Li2SiTe3 (Imm2) by optB88-vdW (remark: doubtful: it includes the strain energy of another functional's geometry) → heat of formation -0.6 eV per atom
CuIrAl4 (P4/mmm), 1 + 1 superlattice by PBEsol → heat of formation -0.4 eV per atom
BaMg2AuCd (I4mm) by r2SCAN-L (remark: doubtful: it includes the strain energy of another functional's geometry) → heat of formation -0.4 eV per atom
MnFe (Pm-3m) by OFR2 → heat of formation 0.1 eV per atom
Y4Ru2Zn2BC (P4/mmm), 1 + 1 superlattice by HSE06 (remark: doubtful: it includes the strain energy of another functional's geometry) → heat of formation -0.4 eV per atom
Zn2HfSnO6 (R3), 2 + 2 superlattice by PBEsol → heat of formation -2.1 eV per atom
LiLa2AuO2S2 (P-4m2) by HSE06 (remark: doubtful: it includes the strain energy of another functional's geometry) → heat of formation -2.3 eV per atom
Ba2Sr3Pt (Immm) by MACE-MPA-0 (machine-learned potential) → heat of formation -0.3 eV per atom
rutile-type CuF2 (P42/mnm) by r2SCAN → heat of formation -1.8 eV per atom [lab value: CuF2 (P21/c): formation enthalpy -542.7 kJ/mol (298 K)]
Rh2AlIn (Fm-3m), 1 + 1 superlattice by MACE-MPA-0 (machine-learned potential) → heat of formation -0.7 eV per atom
MgPt2Si2 (Cmcm) by HSE06 (remark: doubtful: it includes the strain energy of another functional's geometry) → heat of formation -0.8 eV per atom
TaNbGa (I4mm) by HSE06 (remark: doubtful: it includes the strain energy of another functional's geometry) → heat of formation -0.2 eV per atom
L12 CoPt3 by rVV10 → heat of formation 0.0 eV per atom
BaMgBiH (P4/nmm) by HSE06 → heat of formation -0.8 eV per atom
ZnAs2 (I4122) by optB88-vdW → heat of formation -0.1 eV per atom [lab value: ZnAs2 (P21/c): formation enthalpy -10 kcal/mol (298 K)]
cubic CaGeO3 perovskite (Pm-3m) by r2SCAN → heat of formation -2.4 eV per atom [lab value: CaGeO3 (triclinic, P-1): formation enthalpy -1285.3 kJ/mol (298 K)]